Calculated properties

* Sm3NS3 in Pnma, interstitial P: the study of a defect in HSE06 (in r2SCAN's lattice) (remark: 4f levels left out) HSE06 donor ionization energy 0.62 eV, acceptor transition level of the defect above the valence band maximum (HSE06) 1.56 eV, distance of the deepest charge transition level from the closer band edge, calculated with HSE06 0.62 eV
* SnZnSbAs in Cc, No. 9, In_Zn: a hydrogen-like model (on r2SCAN+rVV10's band mass) (remark: a hydrogen-like estimate) HSE06 donor ionization energy 0.00 eV, distance of the deepest charge transition level from the closer band edge, calculated with HSE06 0.00 eV
* rutile SnO₂, Ta_Sn: a hydrogen-like model (on r2SCAN's band mass) (remark: a hydrogen-like estimate) HSE06 donor ionization energy 0.02 eV, distance of the deepest charge transition level from the closer band edge, calculated with HSE06 0.02 eV
* AlInZnO₄ in Cmcm, No. 63, Zr_In: a hydrogen-like model (on r2SCAN's band mass) (remark: a hydrogen-like estimate) HSE06 donor ionization energy 0.03 eV, distance of the deepest charge transition level from the closer band edge, calculated with HSE06 0.03 eV
* AuSO₄ in Pbca, No. 61, Ge_Au: the study of a defect in HSE06 (with r2SCAN+rVV10's lattice and size correction) HSE06 donor ionization energy 0.57 eV, acceptor transition level of the defect above the valence band maximum (HSE06) 2.68 eV, distance of the deepest charge transition level from the closer band edge, calculated with HSE06 0.57 eV
* SnGa₂CdAs₄ in I4̄2m, No. 121, Si_Cd: a hydrogen-like model (on r2SCAN+rVV10's band mass) (remark: a hydrogen-like estimate) HSE06 donor ionization energy 0.00 eV, distance of the deepest charge transition level from the closer band edge, calculated with HSE06 0.01 eV
* NdSb3Se6 in P21/m, Sb vacancy: the study of a defect in HSE06 (with r2SCAN+rVV10's lattice and size correction) (remark: 4f levels left out) HSE06 donor ionization energy 0.79 eV, acceptor transition level of the defect above the valence band maximum (HSE06) 0.35 eV
* Zn₇MgSe₈ in F4̄3m, No. 216, In_Mg: a hydrogen-like model (on r2SCAN's band mass) (remark: a hydrogen-like estimate) HSE06 donor ionization energy 0.02 eV, distance of the deepest charge transition level from the closer band edge, calculated with HSE06 0.02 eV
* ScYN₂ in R3̄m, No. 166, Mo_Y: a hydrogen-like model (on r2SCAN's band mass) (remark: a hydrogen-like estimate) HSE06 donor ionization energy 0.00 eV, distance of the deepest charge transition level from the closer band edge, calculated with HSE06 0.01 eV
* BeCdSe₂ in Pna2₁, No. 33, Bi_Cd: the study of a defect in HSE06 (with r2SCAN's lattice and size correction) HSE06 donor ionization energy 0.81 eV, acceptor transition level of the defect above the valence band maximum (HSE06) 2.24 eV, distance of the deepest charge transition level from the closer band edge, calculated with HSE06 0.81 eV
* Sc₂Ge₂O₇ in Fd3̄m, No. 227, Nb_Sc: the study of a defect in HSE06 (with r2SCAN's lattice and size correction) HSE06 donor ionization energy 2.34 eV, acceptor transition level of the defect above the valence band maximum (HSE06) 5.38 eV, distance of the deepest charge transition level from the closer band edge, calculated with HSE06 2.53 eV
* BiSbTe₃ in P2/m, No. 10, Hf_Sb: a hydrogen-like model (on r2SCAN+rVV10's band mass) (remark: a hydrogen-like estimate) HSE06 donor ionization energy 0.00 eV, distance of the deepest charge transition level from the closer band edge, calculated with HSE06 0.00 eV